{"compound": "lone Ti adatom on 3% biaxially compressed Ru(0001)", "method": "GGA-PBEsol", "remark": "not checked against measurements", "hopping barrier along the easiest diffusion direction [eV]": 0.361}
{"compound": "InN (0001) surface, 2×2, In adatoms, otherwise adsorbate-free", "system": "reaction Zn(C2H5)2(g) → ZnC2H5* + C2H5* (dissociative adsorption; ZnC2H5 goes to the In rest atom and C2H5 to the In adatom) at an adatom and the nearest rest atom (bare In and bare In), surface supercell of 1.30 nm²", "method": "HSE06-D3(BJ)//r2SCAN+rVV10", "remark": "not checked against measurements", "reaction energy relative to the separated reactants [eV]": -1.87}
{"compound": "wurtzite AlN(0001) capacitor with shorted RhAl(110) electrodes", "system": "8 cation planes thick, CsCl-type RhAl strained to fit the film, abrupt single-domain model, polarized from bottom to top, with one N vacancy in the outermost layer at the bottom interface, one per 83 Å², neutral cell, planes counted from the interface that the polarization points away from", "method": "r2SCAN+rVV10", "remark": "not checked against measurements; the electrode is strained by up to 6.4%; an electrode reconstructed", "Bader charge averaged over the cations in cation plane 7 [e]": 2.40, "Bader charge averaged over the cations in cation plane 8 [e]": 2.23}
{"compound": "a-HfO2 (6.7 OH/nm²)", "system": "Cl atom (bonded to Si; one of 3 alike) of intact adsorbed Si2Cl6, surface coverage 0.84 nm⁻²", "method": "PBEsol ΔSCF on r2SCAN+rVV10 geometries", "remark": "its lab check passed, but had no case like this; one small patch, and a learned potential made the glass; at best metastable, as a reacted form is lower", "BE(Cl 2p3/2) relative to E_vac of the surface prior to adsorption (single-line experimental calibration) [eV]": 203.83}
{"compound": "polar orthorhombic (Pca21) Hf0.5Zr0.5O2 with Se on 6.25% of the anion sites", "system": "stress-free, one quasi-random Hf16Zr16O60Se4 cell, single domain, axis 1 the long one and 3 along the polarization as counted from fluorite", "method": "GGA-PBEsol", "remark": "not checked against measurements", "elastic constant C11 [GPa]": 311, "elastic constant C22 [GPa]": 287, "elastic constant C33 [GPa]": 301, "elastic constant C23 [GPa]": 128, "elastic constant C13 [GPa]": 107, "elastic constant C12 [GPa]": 162}
{"compound": "LaAlO3 (amorphous)", "system": "reaction Al-O + H2 → Al-H + H-O of one molecule with one Al-O bond, TS, typical Al–O bond of 1.78 Å, attacked Al: 4 O, leaving O: 2 Al, 1 La at 114°, 122° to the bond", "method": "r2SCAN+rVV10", "remark": "a learned potential made the glass; other bonds change too", "attacked-Al Bader charge [e]": 2.46, "partial charge (Bader) on the leaving O [e]": -1.49, "Bader charge of the molecule's attacking hydrogen [e]": -0.30, "Bader charge q(H) of the transferred atom [e]": 0.18}
{"compound": "hydroxylated α-cristobalite SiO2(101) (4.9 OH/nm², single silanols)", "system": "etch step (*CH2)SiF(CH3)2 + HF(g) + H2O(g) → *CH3 + H2O(g) + SiF2(CH3)2(g) (HF breaking the last Si-C back bond, with H2O as the proton's relay), in-plane cell area of 1.63 nm²", "method": "transition-state theory on HSE06-D3(BJ)//r2SCAN+rVV10 with a ωB97M-V cluster correction", "remark": "r2SCAN+rVV10 missed its lab check on barriers", "log10 of the rate constant in s⁻¹ for passage from the adsorbed state through the TS at 25 °C": -21.1, "log10 of the rate constant in s⁻¹ for passage from the adsorbed state through the TS at 250 °C": -6.8, "log10 of the rate constant in s⁻¹ for passage from the adsorbed state through the TS at 600 °C": 0.8}
{"compound": "HfF4(100) carrying one additional HfF4 formula unit", "system": "reaction Hf* + 4 F* + 4 H2(g) → HfH4(g) + 4 HF(g) at the added Hf atom (originally bonded to 6 F), cell area 1.52 nm²", "method": "ωB97M-V//r2SCAN+rVV10", "remark": "r2SCAN+rVV10 missed its lab check on which materials etch", "net reaction energy per atom removed [eV]": 11.18}
{"compound": "reactant complex of the gas-phase abstraction Ni(dmap)2 + OH → Ni(CH3N(CH2)CH2CH(CH3)O)(dmap) + H2O", "system": "doublet; dmap: 1-dimethylamino-2-propoxide", "method": "ωB97X-D3(BJ)", "distance between the C and H atoms whose bond is broken in the reaction [Å]": 1.10, "Mayer bond order for the carbon–hydrogen bond that undergoes cleavage in the reaction": 0.94, "O-H bond distance (bond that forms during the reaction) [Å]": 2.36, "MBO(O–H) for the bond formed during the reaction": 0.02}
{"compound": "PtSSe-on-ZrS2 bilayer, with the PtSSe layer ordered S-Pt-Se upward, going from AbC AcB to AbC BaC stacking by sliding", "system": "stacking written from the bottom layer up, anion sites capitalized, lattice mismatch fully accommodated by strain", "method": "DFT-LDA", "remark": "not checked against measurements; the LDA lacks long-range dispersion", "interlayer binding energy in AbC AcB stacking [meV/Å^2]": 12.64}
{"compound": "ZrSiO4 (amorphous)", "system": "one N2 molecule, at one cell's bottleneck, in a ring of 2 Zr, 3 Si and 5 O atoms, centred 1.85 Å from the nearest atom of the undisturbed glass, closest contact N to O 2.26 Å", "method": "PBE0-D3(BJ) on r2SCAN+rVV10 geometries", "remark": "not checked against measurements; a learned potential made the glass", "gas permeation barrier, taken as the maximum insertion energy along the easiest path through the glass with respect to the free gas [eV]": 2.92, "activation energy for diffusion, from the most stable site to the top of the easiest path through the glass [eV]": 2.63}
{"compound": "CO adsorbed on Ru/Si-terminated CsCl-type RuSi(110) precovered with 8.2 SiCl per nm²", "system": "A = 0.97 nm²", "method": "optB88-vdW//rev-vdW-DF2", "remark": "the same calculation in rev-vdW-DF2 missed its lab check on clean surfaces; the layer rearranges into a lower form than its reference; the search may have missed a lower arrangement of the layer; the layer is metastable", "energy of adsorption (negative = exothermic) [eV]": -0.77, "weakening of adsorption relative to the clean surface (positive if weaker) [eV]": 0.95}
{"compound": "one additional Cl atom incorporated in an amorphous TiN matrix", "system": "in one cell, at the highest saddle of the easiest endless path, with nearby atoms Ti 2.34, Ti 2.39, Ti 2.44, N 2.55, N 2.60, Ti 2.62, N 2.68, Ti 2.97 Å away, without zero-point energy", "method": "PBEsol on rescaled r2SCAN geometries", "remark": "not checked against measurements; one hop may have a higher saddle; an unconverged hop may be higher; for H in metallic glasses such barriers are mostly above the measured ones; a learned potential made the glass", "activation energy Qp for permeation from gaseous Cl2 on a per-atom basis [eV]": 1.84}
{"compound": "Cu substituting for one Ti atom at a depth of 2.2 Å in Ti(0001)", "method": "r2SCAN+rVV10 on rescaled rev-vdW-DF2 geometries", "remark": "the same calculation in rev-vdW-DF2 missed its lab check on pure metals; magnetic, but relaxed without spin", "substitution energy E_sub (Cu on the Ti site, elemental solid reference states) [eV]": 0.31, "ΔE_seg (this site minus the equivalent site at 4.5 Å depth) [eV]": 0.15}
{"compound": "zinc-blende SiGe", "space_group": "F-43m", "system": "Si-site Fe (FeSi), an ordered alloy, charge 0, spin 2, about C3v symmetry, nucleus: Si with 4 Ge at 2.38 to 2.41 Å, 3.96 Å from the atom with the most spin, mean of 6 alike", "method": "DD-PBE0 on HSE06 geometries", "local spin population from Voronoi analysis [electrons]": 0.031}
{"compound": "the reaction Al(N(CH3)2)2(CH3O)* → Al(N(CH3)2)(CH3O)* + N(CH3)2* on Al-terminated D023-ZrAl3(110)", "method": "rev-vdW-DF2", "remark": "this method puts whole depositions too far uphill", "reaction energy with each species adsorbed separately [eV]": 0.02}
{"compound": "fluorine-passivated wurtzite ZnO(10-10) with 11.9 fluorine atoms per nm²", "system": "ligand transfer F* + SiF2Cl2 → Cl* + SiF3Cl, which hands Cl to a top Zn atom (originally bonded to 4 F and 1 O), cell area 1.34 nm²", "method": "RPBE//r2SCAN+rVV10", "remark": "r2SCAN+rVV10 missed its lab check on barriers; the surface is metastable, as it has a lower form", "activation energy Ea, referenced to the adsorbed state [eV]": 0.71, "apparent activation barrier relative to the separated reactants [eV]": 1.05, "reverse barrier from the adsorbed products [eV]": 1.55, "max_(i<j) (Ej − Ei) along the reaction path, including desorption [eV]": 1.05}
{"compound": "amorphous In-Ga-Zn-O (In:Ga:Zn = 5:1:6)", "system": "In atom (bonded to 5 O; 2.46 Å from the defect) at interstitial H (charge +1; as a hydroxyl; nearest metals Zn at 2.2 Å, In at 2.5 Å, Zn at 2.5 Å, In at 2.5 Å and In at 2.6 Å)", "method": "HSE06 on r2SCAN geometries", "remark": "such values missed their lab check, which had only other elements; a learned potential made the glass", "QCC C_Q for In-115 [MHz]": -166}
{"compound": "tungsten carbide", "space_group": "P-6m2", "system": "Ge in solid solution, chemical potentials bounded by the elemental phases or spontaneous vacancy formation, competing compounds not considered", "method": "optB86b-vdW on r2SCAN geometries", "remark": "not checked against measurements", "activation energy for interstitial diffusion at equilibrium under W-rich conditions, referenced to the most stable site [eV]": 6.17, "activation energy for interstitial diffusion at equilibrium under C-rich conditions, referenced to the most stable site [eV]": 5.68}
{"compound": "w-aluminum nitride", "system": "B–Ca defect pair (BAl–CaAl), charge 0, spin 1/2, about Cs symmetry, nucleus: N with 3 Al at 1.91 to 1.92 Å, with the most spin", "method": "HSE", "atomic p spin population ρp (PAW sphere) [electrons]": 0.514}
{"compound": "amorphous In-Ga-Zn oxide (In:Ga:Zn = 4:1:1)", "system": "In atom (bonded to 4 O and 1 H; to 6 O without the defect; 2.02 Å from the defect) at an O vacancy holding one H (charge -1; as H on metal; the missing O was bonded to 4 In; nearest metals In at 1.8 Å, In at 2.1 Å, In at 2.5 Å, In at 2.5 Å and Ga at 3.4 Å)", "method": "r²SCAN", "remark": "such values missed their lab check, which had only other elements; a learned potential made the glass; it may ionize in a larger cell; metals trap two of the electrons, and in HSE06 such forms are almost never as stable as charge +1; the sign means little, as η is near 1", "QCC C_Q for In-115 [MHz]": -128, "asymmetry parameter η of the electric field gradient tensor": 0.95}
{"compound": "YAG (YAG)", "system": "Y-site Li (LiY)", "method": "DD-RSH-CAM", "Li–O nearest-neighbour bond length for charge -2 [Å]": 2.32, "Δr(Li) from the lattice site, q = -2 [Å]": 0.03}
{"compound": "hydroxylated hexagonal La2O3(0001), with 10.0 OH per nm²", "system": "reaction O-H* + O-Ti(NMe2)3* → (O)2Ti(NMe2)2* + HNMe2 (later ligand exchange; following O-H* + Ti(NMe2)4 → O-Ti(NMe2)3* + HNMe2; the grafted Ti is bonded to one O and one OH of the surface), 1.20 nm² cell", "method": "r2SCAN+rVV10", "net Bader charge of the reacting O atom at the saddle point [e]": -1.35, "net Bader charge of the reacting H atom at the saddle point [e]": 0.54, "net Bader charge of the reacting Ti atom at the saddle point [e]": 2.16, "net Bader charge of the reacting N atom at the saddle point [e]": -1.17}
{"compound": "monoclinic ZrO2", "space_group": "P21/c", "system": "Zn on Zr's site, net spin 1 μB at charge -1 and 0 μB at charge -2", "method": "HISS", "remark": "one charge is never the lowest (negative U); such barriers missed their lab check, and real ones can be far lower", "classical electron capture barrier at charge -1 from the configuration coordinate diagram [eV]": 1.53, "non-radiative electron-capture barrier by Marcus theory, starting from charge state -1 [eV]": 1.57}
{"compound": "N dangling bond (backed by two Si) near the interface of Si3N4 on the polar faces of Al0.25Ga0.75N", "system": "4.8 Å into the amorphous Si3N4 from interface 2, the N face, (000-1), of Al0.25Ga0.75N against Si3N4, total charge 0, reaction: N-H + H′2 → N-H′ + HH′", "method": "HISS", "remark": "one path at one site in one model; more than one step, with one saddle converged; HSE06 and r2SCAN have different tops; not checked against measurements", "ETS − EIS [eV]": 1.05, "backward barrier [eV]": 1.05}
{"compound": "C6H5O3⁻ binding to [Ce(H2O)8]³⁺ in water to give [Ce(C6H5O3)(H2O)6]²⁺ with release of 2 H2O", "system": "ligand, in any protonation state: maltolate", "method": "r2SCAN-D4/SMD//B3LYP-D4 with no outer waters", "remark": "the same calculation in ωB97M-V/SMD missed its lab check; the method's mean absolute error on like measurements is 10.1 log units; Ce's f orbital was held fixed, which can move it by several kJ/mol", "log K for binding at 25 °C": 15.1}
{"compound": "H/Ge(110) (H-capped everywhere but the reacting site)", "system": "band of the twist of BH2 bonded to two Ge (mixed with the wag of H bonded to B and Ge; one mode per cell) at the reacting site after the step B2H6(g) → BH3* + BH3(g) (at two bonded surface atoms (bare Ge and bare Ge)), simulation cell of 1.4 nm²", "method": "rev-vdW-DF2", "remark": "not checked against measurements; the product may have lower forms", "per-cell infrared absorption intensity for light polarized normal to the surface [km/mol]": 3.2}
{"compound": "In-Ga-O in the amorphous phase (In:Ga at. ratio 1:5)", "system": "O atom (bonded to 3 Ga; 3.09 Å from the defect) at interstitial H (charge -1; as a hydroxyl; nearest metals Ga at 2.3 Å, Ga at 2.5 Å, Ga at 2.6 Å, Ga at 2.7 Å and Ga at 2.9 Å)", "method": "LAK on r2SCAN geometries", "remark": "such values missed their lab check; a learned potential made the glass; metals trap two of the electrons, and in HSE06 such forms are almost never as stable as charge +1; includes a lasting rearrangement of the glass", "C_Q(¹⁷O) [MHz]": 4.40}
{"compound": "monoclinic gallium oxide", "system": "F–Fe defect pair (FO–FeGa), charge 0, spin 2, on the O site with 3 Ga at a mean 1.91 Å and the Ga site with 6 O at a mean 2.00 Å, about C1 symmetry, nucleus: Ga with 4 O at 1.81 to 1.86 Å, 3.37 Å from the atom with the most spin", "method": "HSE", "remark": "the isotropic part lacks core polarization", "isotropic hf interaction constant a of ⁶⁹Ga [MHz]": 10.0, "axial hyperfine coupling constant b of ⁶⁹Ga (with A∥ = a + 2b) [MHz]": 0.70}
{"compound": "amorphous Si52N56H16 (a model of Si-rich SiN:H at 13 at.% H concentration)", "system": "reaction Si-Si + NH3 → Si-NH2 + H-Si of one molecule with one Si-Si bond, one typical site, d(Si–Si) = 2.34 Å, attacked Si bound to 3 N + 1 Si, leaving Si to 2 N + 2 Si, ∠(attacked–leaving–neighbor) = 98°, 118°, 121°", "method": "r2SCAN+rVV10", "remark": "this method missed its lab check on reaction energies; the glass is a bond-switching model; other bonds change too", "ΔGr (T = 25 °C, pi = 1 bar for every gas) [eV]": 1.61, "ΔGr (T = 400 °C, pi = 1 bar for every gas) [eV]": 2.27, "ΔGr (T = 900 °C, pi = 1 bar for every gas) [eV]": 3.11}
{"compound": "SrHfO3 (perovskite, 8 f.u.) with In-for-Hf substitution (×1) and interstitial H (×1)", "system": "most favorable arrangement found, cell and ions relaxed, space group P1, referred to pseudo-cubic axes a ≤ b ≤ c", "method": "GGA-PBEsol", "remark": "the same calculation in r2SCAN+rVV10 missed its lab check", "soft-mode frequency along the a axis [cm⁻¹]": 230, "soft-mode wavenumber along b [cm⁻¹]": 200, "soft-mode wavenumber along c [cm⁻¹]": 186, "relative contribution of the soft mode to the lattice dielectric constant along a": 0.12, "soft-mode dielectric strength normalised to the sum over all polar phonons (E ∥ b)": 0.18, "fraction of the c-axis ionic permittivity due to the soft mode": 0.23}
{"compound": "Cl-covered Ta(110) (0.8 Cl atoms per nm² on the terrace)", "system": "etch step *Ta + *Cl → TaCl(g) (the Ta is an adatom, and takes Cl from the terrace), cell area 1.23 nm²", "method": "transition-state theory on RPBE//r2SCAN+rVV10", "remark": "not checked against measurements; a higher saddle may lie on the way; the products lie above the transition state", "log10 k for crossing the barrier at 25 °C (k in s⁻¹)": 2.9, "log10 k for crossing the barrier at 250 °C (k in s⁻¹)": 7.2, "log10 k for crossing the barrier at 600 °C (k in s⁻¹)": 9.5}